r²SCAN+rVV10 run on BaLa2Mn2O7 (I4/mmm, tetragonal), neutral V_Mn center, 24-atom cell, from the pure elements finished: E_form = 4.62 eV